Simulation summary

compound  symmetry  functional  dE_g/d(ln V) (HSE06) [eV]
Tl4SiO4 (thallium(I) orthosilicate)  I-4, #82  HSE06, on r2SCAN's cells  3.76